DFT results

At the DFT-PBEsol level, the jump of one matrix silicon atom into an adjacent vacant silicon site in TaSi<sub>2</sub> (space group #180) (d = 2.62 Å, Δ(x, y, z) = (0.32, 0.63, 0) in fractional coordinates) (remark: not checked against measurements) shows a migration barrier of 0.69 eV.
At the DFT-r2SCAN level, the migration of a substitutional W impurity atom into a neighboring V_Rh in Rh (space group #225) (d = 2.69 Å, Δ(x, y, z) = (0, 0.5, 0.5) in fractional coordinates) (remark: not checked against measurements) shows a migration barrier of 2.39 eV.
According to DFT-PBEsol, the jump of one matrix aluminum atom into an adjacent vacant aluminum site in Al (space group #225) (d = 2.83 Å, Δ(x, y, z) = (0, 0.5, 0.5) in fractional coordinates) (remark: not checked against measurements) has a migration barrier of 0.60 eV.
According to DFT-r2SCAN, the jump of one solute Ge atom into a neighboring Nb vacancy in Nb (space group Im-3m) (2.86 Å jump with fractional vector 0.5, 0.5, 0.5) (remark: not checked against measurements) has a migration barrier of 0.74 eV.
According to DFT-PBEsol, the jump of one host Sc atom into a neighboring Sc vacancy in ScSi (space group Cmcm) (3.49 Å jump with fractional vector -0.5, -0.22, -0.5) (remark: not checked against measurements) has a migration barrier of 2.25 eV.
According to DFT-r2SCAN, the jump of one matrix zirconium atom into an adjacent vacant zirconium site in ZrSi<sub>2</sub> (space group #63) (d = 3.69 Å, Δ(x, y, z) = (-1, 0, 0) in fractional coordinates) (remark: not checked against measurements) has a migration barrier of 5.24 eV.
At the DFT-PBEsol level, the migration of a substitutional Ru impurity atom into a neighboring V_Ag in Ag (space group #225) (d = 2.9 Å, Δ(x, y, z) = (0, 0.5, 0.5) in fractional coordinates) (remark: not checked against measurements; sensitive to the k-points; not relaxed in its magnetic state) shows a migration barrier of 1.17 eV.
At the RPBE level, the jump of one matrix tantalum atom into an adjacent vacant tantalum site in Ta<sub>2</sub>Si (space group #140) (d = 2.85 Å, Δ(x, y, z) = (0.33, -0.33, 0) in fractional coordinates) (remark: not checked against measurements) shows a migration barrier of 1.35 eV.
At the RPBE level, the migration of a substitutional Ti impurity atom into a neighboring V_Ru in Ru (space group #194) (d = 2.7 Å, Δ(x, y, z) = (1, 1, 0) in fractional coordinates) (remark: not checked against measurements) shows a migration barrier of 0.96 eV.
At the DFT-PBEsol level, the jump of one host Si atom into a neighboring Si vacancy in TiSi2 (space group Fddd) (2.52 Å jump with fractional vector 0.25, 0.07, 0.25, with a the shortest axis and c the longest) (remark: not checked against measurements) shows a migration barrier of 0.74 eV.
According to RPBE, the jump of one matrix aluminum atom into an adjacent vacant aluminum site in HfAl (space group #63) (d = 3.25 Å, Δ(x, y, z) = (1, 0, 0) in fractional coordinates) (remark: not checked against measurements) has a migration barrier of 1.50 eV.
According to RPBE, the jump of one matrix molybdenum atom into an adjacent vacant molybdenum site in Mo<sub>3</sub>Si (space group #223) (d = 2.44 Å, Δ(x, y, z) = (0, 0, 0.5) in fractional coordinates) (remark: not checked against measurements) has a migration barrier of 1.29 eV.
At the DFT-r2SCAN level, the migration of a substitutional Mg impurity atom into a neighboring V_W in W (space group #229) (d = 2.74 Å, Δ(x, y, z) = (0.5, 0.5, 0.5) in fractional coordinates) (remark: not checked against measurements) shows a migration barrier of 0.68 eV.
At the DFT-r2SCAN level, the jump of one matrix lithium atom into an adjacent vacant lithium site in Al<sub>3</sub>Li (space group #221) (d = 4 Å, Δ(x, y, z) = (1, 0, 0) in fractional coordinates) (remark: not checked against measurements) shows a migration barrier of 2.25 eV.
At the DFT-PBEsol level, the jump of one matrix ruthenium atom into an adjacent vacant ruthenium site in Ru<sub>2</sub>Si (space group #62) (diffusion step of 2.76 Å between Ru sites, from 4c (closest atom Si, 2.45 Å away) to 4c (closest atom Si, 2.44 Å away), displacement -0.18, -0.5, -0.22 in lattice coordinates) (remark: not checked against measurements) shows a migration barrier of 1.95 eV and a saddle-point energy relative to the final state of the forward jump of 1.74 eV.
At the DFT-PBEsol level, the jump of one matrix copper atom into an adjacent vacant copper site in Cu<sub>2</sub>Al<sub>3</sub> (space group #164) (d = 4.1 Å, Δ(x, y, z) = (1, 1, 0) in fractional coordinates) (remark: not checked against measurements; the jump passes through an intermediate minimum) shows a migration barrier of 1.81 eV.
At the RPBE level, the jump of one matrix nickel atom into an adjacent vacant nickel site in NiSi (space group #62) (d = 2.69 Å, Δ(x, y, z) = (-0.02, -0.5, -0.38) in fractional coordinates) (remark: not checked against measurements) shows a migration barrier of 1.86 eV.
According to DFT-r2SCAN, the jump of one matrix silicon atom into an adjacent vacant silicon site in CaSi<sub>2</sub> (space group #166) (Si(6c) → Si(6c) jump between equivalent sites, d = 2.43 Å, fractional displacement (-0.33, 0.33, -0.03), site with nearest neighbor Si at 2.43 Å) (remark: not checked against measurements) has a migration barrier of 0.71 eV.
At the DFT-r2SCAN level, the migration of a substitutional Co impurity atom into a neighboring V_Ir in Ir (space group #225) (d = 2.72 Å, Δ(x, y, z) = (0, 0.5, 0.5) in fractional coordinates) (remark: not checked against measurements; the saddle point is unconfirmed) shows a migration barrier of 1.19 eV.
According to RPBE, the migration of a substitutional Re impurity atom into a neighboring V_Mo in Mo (space group #229) (d = 2.73 Å, Δ(x, y, z) = (0.5, 0.5, 0.5) in fractional coordinates) (remark: not checked against measurements) has a migration barrier of 1.39 eV.
At the DFT-r2SCAN level, the jump of one matrix aluminum atom into an adjacent vacant aluminum site in Al<sub>5</sub>W (space group #182) (2b → 2d atomic jump on the aluminum sublattice, length 2.81 Å, vector (0.33, 0.67, 0) in units of the cell vectors) (remark: not checked against measurements) shows a migration barrier of 0.49 eV and a saddle-point energy relative to the final state of the forward jump of 0.67 eV.
At the DFT-PBEsol level, the jump of one solute V atom into a neighboring Ta vacancy in Ta (space group Im-3m) (2.86 Å jump with fractional vector 0.5, 0.5, 0.5) (remark: not checked against measurements; not relaxed in its magnetic state) shows a migration barrier of 0.68 eV.
According to DFT-r2SCAN, the jump of one matrix hafnium atom into an adjacent vacant hafnium site in HfSi (space group #62) (d = 3.33 Å, Δ(x, y, z) = (-0.35, 0.5, 0.25) in fractional coordinates) (remark: not checked against measurements) has a migration barrier of 3.41 eV.
At the DFT-PBEsol level, the migration of a substitutional Ir impurity atom into a neighboring V_Au in Au (space group #225) (d = 2.92 Å, Δ(x, y, z) = (0, 0.5, 0.5) in fractional coordinates) (remark: not checked against measurements; may depend on the cell's size) shows a migration barrier of 1.56 eV.
According to DFT-r2SCAN, the jump of one matrix silicon atom into an adjacent vacant silicon site in HfSi<sub>2</sub> (space group #63) (Si(4c) → Si(4c) jump between equivalent sites, d = 2.58 Å, fractional displacement (-0.5, 0, -0.5), site with nearest neighbor Si at 2.58 Å) (remark: not checked against measurements) has a migration barrier of 0.82 eV.
At the DFT-PBEsol level, the jump of one matrix nickel atom into an adjacent vacant nickel site in NiSi<sub>2</sub> (space group #225) (d = 3.81 Å, Δ(x, y, z) = (0, 0.5, 0.5) in fractional coordinates) (remark: not checked against measurements; the real crystal may never be dilute in its defects; may depend on the cell's size; the jump passes through an intermediate minimum) shows a migration barrier of 3.17 eV.
According to RPBE, the jump of one matrix aluminum atom into an adjacent vacant aluminum site in Ni<sub>2</sub>Al<sub>3</sub> (space group #164) (2.73 Å hop from the Al 2d site to a symmetry-equivalent site, Δr = (0.33, 0.67, -0.3) in fractional coordinates) (remark: not checked against measurements) has a migration barrier of 0.53 eV.
At the DFT-PBEsol level, the jump of one matrix aluminum atom into an adjacent vacant aluminum site in Al<sub>2</sub>Ti (space group #65) (initial site Al 2d, final site Al 4j, 2.86 Å apart, fractional Δr = (0.5, -0.17, 0), lattice parameter a smaller than b) (remark: not checked against measurements) shows a migration barrier of 1.01 eV and a saddle-point energy relative to the final state of the forward jump of 1.52 eV.
At the RPBE level, the jump of one matrix gold atom into an adjacent vacant gold site in AuAl (space group #11) (jump between equivalent 2e Au sites (nearest neighbor Al at 2.59 Å), distance 2.93 Å, vector (-0.38, -0.5, -0.01) in fractional coordinates, β = 92°) (remark: not checked against measurements) shows a migration barrier of 0.70 eV.
At the RPBE level, the jump of one host Al atom into a neighboring Al vacancy in Al3Zr (space group I4/mmm) (2.83 Å jump with fractional vector -0.5, -0.5, 0, from the 4d Al site to an equivalent one, D023 structure) (remark: not checked against measurements) shows a migration barrier of 0.57 eV.
At the RPBE level, the migration of a substitutional Sb impurity atom into a neighboring V_Cu in Cu (space group #225) (d = 2.53 Å, Δ(x, y, z) = (0, 0.5, 0.5) in fractional coordinates) (remark: not checked against measurements) shows a migration barrier of 0.43 eV.
According to DFT-r2SCAN, the jump of one matrix aluminum atom into an adjacent vacant aluminum site in Al<sub>6</sub>Re (space group #63) (Al(8g) → equivalent site, jump length 2.74 Å, fractional displacement (-0.36, 0, 0)) (remark: not checked against measurements) has a migration barrier of 0.68 eV.